Simulation summary

## AsSb3 (R-3m), +3% biaxial strain in the (0001) plane, other dimensions held
PET-OMAD-S (machine-learned potential) results
min. optical phonon freq. at Γ (imag. as negative): 54.01 cm^-1

## ordered Sn0.5Ge0.5Se (R-3m), +2.4% uniaxial strain along [11-20]
PET-OMat-S (machine-learned potential) results
min. optical phonon freq. at Γ (imag. as negative): -90.48 cm^-1